DFT results

third intermediate in the aqueous cleavage of the Si-O bond of SiF3-OGa(OH)2(H2O) (a cluster model of a silicate of Ga) by acid hydrolysis with H3O⁺, 3 further explicit waters, etchant at 1 mol/L, associative path; at this point: adduct | ωB97M-V/SMD//B3LYP-D4 | Wiberg bond index of the Si–O bond to the leaving group: 0.51 | IAO partial charge of the central Si: 2.03 e | partial charge on the leaving oxygen from intrinsic atomic orbital analysis: -0.83 e
OH-terminated m-HfO2(-111) (terminal OH: 2.3 nm⁻², bridging OH: 2.3 nm⁻²), C atom (bonded to 3 H and C; one of 6 alike) of intact adsorbed Mo(NtBu)2(NMe2)2, 0.57 nm⁻² coverage | PBEsol ΔSCF on r2SCAN+rVV10 geometries (remark: not checked against measurements) | core-level C 1s binding-energy shift (relative to C bonded to 3 H and C in gaseous Mo(NtBu)2(NMe2)2): -0.12 eV
As vacancy near the interface of Al2O3 on cation-terminated In0.5Ga0.5As(001), interface 1 (Al2O3 on the upper cation-terminated (001) face of In0.5Ga0.5As), 2.0 Å into In0.5Ga0.5As, bonded to 2 Ga + 2 In | HSE06 (remark: one site in one model; one charge is only metastable; includes a wider rearrangement of the stack; this method missed its lab check; includes rebonding) | mass-weighted distortion ΔQ (+1/-1): 12.9 amu^½ Å
a-In–Ga–Zn–O with cation ratio In:Ga:Zn = 1:2:1, 11 O atoms (those within 4 Å of the defect) at interstitial H (charge -1; as H on metal; nearest metals Zn at 1.6 Å, Ga at 1.9 Å, Ga at 3.0 Å, Ga at 3.1 Å and Ga at 3.2 Å) | r2SCAN (remark: not checked against measurements; a learned potential made the glass; usually not the lowest form at this charge; without the cell's charged background, about 0.2 eV higher per unit of positive charge) | mean O 1s binding energy shift in the initial-state approximation, relative to the same atoms without the defect: -0.09 eV
near-interface Ge vacancy in SiO2/Si0.5Ge0.5(001) (Si0.5Ge0.5 pseudomorphic to Si), depth in Si0.5Ge0.5 = 4.9 Å relative to interface 1, first-shell neighbours 2×Ge, 2×Si | HSE06 (remark: one site in one model; this method missed its lab check) | vertical trap level above E_V of Si0.5Ge0.5, charge state 0 → -1: 0.24 eV | energy gained by relaxing the defect in charge state -1 from the geometry of charge state 0: 0.17 eV | vertical trap level above E_V of Si0.5Ge0.5, charge state -1 → 0: -0.09 eV | energy gained by relaxing the defect in charge state 0 from the geometry of charge state -1: 0.16 eV | mass-weighted distortion ΔQ (0/-1): 2.5 amu^½ Å
interstitial H in amorphous Sn-Zn oxide (Sn:Zn = 1:2), 154-atom sample no. 2, Fermi level at the conduction band minimum, against ½H2 | HISS (remark: a learned potential made the glass; the activation energy is too high, to judge by measurements on In-Ga-Zn oxides) | ΔE_f(min) + ΔE_m(long-range) for charge state +1: 0.56 eV
adlayer of iPr-amd on Al-terminated Ni2Al3(10-11), 1.93 nm² cell, iPr-amd: N,N'-diisopropylacetamidinate | rev-vdW-DF2 | work function at a coverage of 2.1 per nm²: 2.31 eV | Bader net charge per adsorbed species (mean) at 2.1/nm²: -1.09 e
CdTe (cadmium(II) telluride) (space group F-43m), compressed along the [110] axis, cell otherwise free to relax | r2SCAN | true stress in compression at 0.8% strain: 0.32 GPa | true stress in compression at 2% strain: 0.82 GPa | true stress in compression at 4% strain: 1.70 GPa | true stress in compression at 6% strain: 2.64 GPa | true stress in compression at 8% strain: 3.65 GPa | true stress in compression at 10% strain: 4.76 GPa
Al2O3(1-102) (α phase, clean surface), C atom (in C5H7O2; bonded to H and 2 C) of reacted acetylacetone (enol) (split into C5H7O2 (on Al) and H (on O)), 0.82 nm⁻² coverage | r2SCAN ΔSCF on r2SCAN+rVV10 geometries (remark: other products may be lower) | C 1s binding energy (referenced to the vacuum level of the adsorbate-free surface, calibrated to one measured line): 289.58 eV
interstitial-type Ga defect near the boundary of non-crystalline HfO2 on non-crystalline In3GaZn2O8, 3.5 Å into the amorphous HfO2 from interface 1, bonded to 5 O at charge +3, bonded to 1 Hf + 3 O at charge +1 | HSE06 (remark: one site in one model; one charge is only metastable; not converged with the cell's size; this method missed its lab check) | Fermi level above the amorphous HfO2 VBM at which charge states +3 and +1 have equal formation energy: 3.29 eV | energy from the +3/+1 transition level up to the amorphous HfO2 CBM: 2.27 eV | Fermi level above the amorphous In3GaZn2O8 VBM at which charge states +2 and +1 have equal formation energy: 2.27 eV | energy from the +2/+1 transition level up to the amorphous In3GaZn2O8 CBM: -0.01 eV | Fermi level above the amorphous HfO2 VBM at which charge states +2 and +1 have equal formation energy: 2.72 eV | energy from the +2/+1 transition level up to the amorphous HfO2 CBM: 2.83 eV
five-coordinate site of ScF3(100), reaction Sc* + 3 F* + H2O(g) → Sc vacancy + ScF2(OH)(g) + HF(g) at a top Sc atom (originally bonded to 5 F), 1.62 nm² supercell | r2SCAN+rVV10 (remark: this method missed its lab check on which materials etch; includes a rearrangement of the surface; the vacancy's form may be peculiar to r2SCAN+rVV10) | overall ΔE per removed atom: 6.01 eV
clean W(110), C atom (in C5H7O2; bonded to H and 2 C, and to W of the surface) of the adsorbed product of the step Cu(acac)2 → Cu(acac)* + acac*, 0.88 nm⁻² coverage | RPBE ΔSCF on r2SCAN+rVV10 geometries (remark: its lab check passed, but had no case like this; the product may have lower forms) | C 1s core-level binding energy (CLBE, Fermi-level reference, aligned to one measured peak): 284.19 eV
NH2/NH-terminated β-Si3N4(0001) with 6.0 NH2 nm⁻² and 6.0 NH nm⁻², C atom (in a molecule with no bond to the surface; bonded to H, 2 C and Hf; one of 10 alike) of intact adsorbed HfCp2Cl2, 0.67 nm⁻² coverage | HSE06 ΔSCF on r2SCAN+rVV10 geometries (remark: its lab check passed, but had no case like this) | C 1s binding energy (referenced to the vacuum level of the adsorbate-free surface, calibrated to one measured line): 289.21 eV
bare Ta(110), O atom (bonded to H and C, and to Ta of the surface) of intact adsorbed acetylacetone (enol), coverage 0.81 per nm² | r2SCAN ΔSCF on r2SCAN+rVV10 geometries (remark: its lab check passed, but had no case like this) | O 1s core-level binding energy (CLBE, Fermi-level reference, aligned to one measured peak): 533.63 eV
gas-phase abstraction Ru(cod)(CO)3 + NH2 → Ru(cyclo[CH2CH2CHCHCH2CHCHCH])(CO)3 + NH3, cod: 1,5-cyclooctadiene | ωB97X-D3(BJ) | molar activation entropy from infinitely separated reactants along the doublet reaction path at 1 bar and 298 K: -138.8 J/(mol K) | zero-point energy of the doublet transition state relative to the separated reactants: -3.2 kJ/mol
Cu (copper) (space group Fm-3m), Co_Cu + N_i defect complex, supercell of 108 sites, pair distance 1.79 Å, 4 shared host neighbours, N with 5 neighbouring Cu | PBEsol on rescaled r2SCAN geometries (remark: not checked against measurements; the functionals find different magnetic states) | pair binding energy (positive when binding is favorable): 0.773 eV